Simulation summary

CrIr5 (Amm2), (110) slab, 4.6 Å thin film by PBEsol (remark: doubtful) => E_vac − EF 5.3 eV
Pd5Cd (C2/m) by HSE06 => density of states within about 0.4 eV of the Fermi energy 0.876 states/eV per atom
HgGeTe (P3m1) by r2SCAN+rVV10 => a 4.113 angstrom, c 5.534 angstrom
Ga3B2NP4 (R3m), (11-20) slab, 5.2 Å thin film by HISS+SOC (remark: doubtful: it includes the strain energy of another functional's geometry) => surface energy 1.0 J/m²
HfIrAl2 (Cmcm), (010) slab, 9.6 Å thin film by PBEsol => surface energy 2.0 J/m²
TaNbC2 (P-6m2), neutral N interstitial, 32-atom cell, from the pure elements by HSE06 (remark: doubtful: it includes the strain energy of another functional's geometry) => E_form 1.8 eV
scheelite-type calcium molybdenum oxide (I4_1/a), gallium-on-molybdenum substitution (GaMo), 1/4 substitution by r2SCAN+rVV10 => net spin magnetic moment per cell 3 Bohr magnetons, largest local spin magnetic moment μ_spin 0.582 Bohr magnetons
SrMgZn (P4/nmm) by HSE03 => calculated energy band gap 0.0 eV
CeCoSb2 (P4/nmm), (100) slab, 6.5 Å thin film by PBEsol => magnetization M 0.1 Bohr magnetons per atom
Au3AgCu2 (P4/mmm) by HSE06 => density of states within about 0.2 eV of the Fermi energy 0.233 states/eV per atom
CsKRhF6 (P3m1) by r2SCAN => magnetization M 0.1 Bohr magnetons per atom
Hf3Se4Te2 (C2/m), sheet, 2 layers by r2SCAN => ionization energy 5.2 eV
SnGe5 (P3m1), neutral Ge-on-Sn antisite (site 1 of 2), 48-atom cell by r2SCAN => calculated highest occupied to lowest unoccupied eigenvalue gap 0.000 eV
ordered In0.5Ga0.5AlO3 (C2/c), (001) slab, 10.4 Å thin film by HSE06 => surface energy 1.1 J/m²
CmAs (Fm-3m) by r2SCAN => density of states within about 0.2 eV of the Fermi energy 0.090 states/eV per atom, degree of spin polarisation around EF 69.64 %, largest local spin magnetic moment μ_spin 6.574 Bohr magnetons
La2PdCuGe2 (P-6m2), neutral Cu vacancy, 24-atom cell, from the pure elements by r2SCAN+SOC => E_form 1.0 eV
δ-Pd2Al3, hafnium-on-aluminum substitution (HfAl) (6-fold site), 1/27 substitution by r2SCAN => density of states within about 0.4 eV of the Fermi energy 0.228 states/eV per atom
Rh4Co (I4/m), (110) slab, 4.2 Å thin film by vdW-DF-C09 => E_vac − EF 4.5 eV
Hf2TaSn2Se10 (C2/m) by r2SCAN => density of states within about 0.4 eV of the Fermi energy 0.174 states/eV per atom
Sc4GaC2Sb (P-6m2), (11-20) surface, 5.0 Å film by r2SCAN+SOC (remark: doubtful: it includes the strain energy of another functional's geometry) => surface energy 1.5 J/m²
Pd6AuZn2, (010) surface slab, ~11 Å slab cut parallel to {001} of the tetragonal parent structure, with Cu occupying the outermost Pd sites by r2SCAN => E_vac − EF 4.3 eV
Pt7Cu (Fm-3m), Sn substituting for Cu, 1 in 4 by r2SCAN (remark: doubtful) => density of states within about 0.4 eV of the Fermi energy 1.044 states/eV per atom
ZnVO3 (Pnma), (100) slab, 10.2 Å thin film by r2SCAN+D3(BJ) => magnetization M 0.2 Bohr magnetons per atom
BaVS3 (Cmc21), (010) surface, 22.8 Å film by PBEsol => E_vac − EF 3.5 eV
ordered Cd0.125Zn0.875S0.75Se0.25 (P3m1), neutral cadmium-on-zinc antisite defect (CdZn) (site 6 of 7), cell size N_atoms = 48 by r2SCAN => calculated largest Eg near the Fermi energy 1.792 eV, calculated highest occupied to lowest unoccupied eigenvalue gap 1.792 eV
niobium oxydibromide (P-1), atomically thin sheet, 2-layer stack by TM => ionization energy 5.7 eV
ScTi2Co3 (P4/mmm), (101) slab, 11.3 Å thin film by vdW-DF2 (remark: doubtful) => E_vac − EF 4.1 eV
Ag9Cu (P4/mmm) by r2SCAN => cell volume per atom 17 A^3/atom
Pt2PdCu3 (P4/mmm), neutral copper monovacancy (VCu) (next to 4 Cu, 4 Pd and 4 Pt), supercell size: 54 atoms, reference: pure elements by r2SCAN => E_form 1.4 eV
InAl3N2P2 (P3m1), (11-20) surface, 3.5 Å film by r2SCAN => surface energy 0.2 J/m²
Ta2NiAl3 (R-3m), silicon-on-aluminum substitution (SiAl), 1/12 substitution by optB88-vdW => density of states within about 0.4 eV of the Fermi energy 0.493 states/eV per atom
TiSnS3Se, neutral selenium monovacancy (VSe) (next to 2 Sn and 1 Ti) in a sheet, cell size N_atoms = 36 by HSE06 (remark: doubtful) => ionization energy 6.3 eV